Simulation summary

AgI in F-43m was studied in r2SCAN+rVV10, where its enthalpy of formation equals -0.2 eV atom⁻¹. Experimentally, it has a formation enthalpy of -14.91 kcal/mol (zinc blende (γ)).
K$_{2}$Pd$_{3}$S$_{4}$ in Fddd was studied in r2SCAN, where its enthalpy of formation equals -0.8 eV atom⁻¹.
Within r2SCAN+rVV10, MoO2F2 in Cmcm is found to have an enthalpy of formation of -2.4 eV atom⁻¹. When MoO2F2 (phase not stated) is measured, the formation enthalpy is -1200 kJ/mol (298 K).
MgGa$_{2}$SnAs$_{4}$ in I$\bar{4}$2m was studied in r2SCAN+rVV10, where its enthalpy of formation equals -0.4 eV atom⁻¹.
PbB2O3F2 in P31m was studied in r2SCAN, where its enthalpy of formation equals -2.6 eV atom⁻¹.
Within r2SCAN, CaGa$_{2}$P$_{2}$ in P6$_{3}$/mmc is found to have an enthalpy of formation of -0.8 eV atom⁻¹.
CaMn3V4O12 in Im-3 was studied in r2SCAN, where its enthalpy of formation equals -2.6 eV atom⁻¹.
Within r2SCAN, Mg$_{4}$SiS$_{6}$ in Cc is found to have an enthalpy of formation of -1.4 eV atom⁻¹.
Bi$_{4}$GeS$_{7}$ in Cm was studied in r2SCAN+rVV10, where its enthalpy of formation equals -0.4 eV atom⁻¹.
Sr$_{5}$SeS$_{4}$ in C2/m was studied in r2SCAN+rVV10, where its enthalpy of formation equals -2.5 eV atom⁻¹.
Within r2SCAN, Rb$_{2}$Sn$_{2}$O$_{3}$ in R$\bar{3}$m is found to have an enthalpy of formation of -1.6 eV atom⁻¹.
Sr(H$_{2}$PO$_{2}$)$_{2}$ in C2/c was studied in r2SCAN+rVV10, where its enthalpy of formation equals -1.7 eV atom⁻¹.